{"formula": "[Ag(C2O4)(OH)]²⁻ anion in water", "case": "linear, singlet, ligand bound by 1 carboxyl O; ligand, in any protonation state: oxalate", "xc": "B3LYP-D4/C-PCM with 12 explicit outer waters", "mean bond length from Ag to the ligand's carboxyl O [Å]": 2.139, "mean bond length from Ag to hydroxide [Å]": 2.104, "number of hydrogen bonds donated to the outer waters": 0.00, "number of hydrogen bonds accepted from the outer waters": 9}